Simulation summary

r²SCAN + T-matrix and Boltzmann transport predicts that the point defect Ir_{C} in 4H-silicon carbide [P6₃mc] (4H polytype, quasi-cubic (k) C site, charge -1, Ir relaxed off the site, no free-carrier scattering, 1e20 defects/cm³, averaged over directions) (remark: this method missed its lab check on dopants that give free carriers) has a lattice thermal conductivity at room temperature with defect scattering from the mass difference only of 131 W/m-K.